Simulation summary

r2SCAN gives CoRu2Cu (P4/mmm) a c12 of 143.3 GPa, a c13 of 171.0 GPa, a c33 of 266.7 GPa, a c44 of 144.4 GPa, a maximum local spin moment of 1.438 Bohr magnetons and a Hill-averaged Poisson ratio of 0.311.

PBEsol gives MnFeGe2 (P4/mmm) (on the lattice of MnFeSi2) a c12 of 287.5 GPa, a c13 of 276.8 GPa, a c33 of 532.9 GPa, a c44 of 114.3 GPa, a maximum local spin moment of 0.392 Bohr magnetons and a Hill-averaged Poisson ratio of 0.350.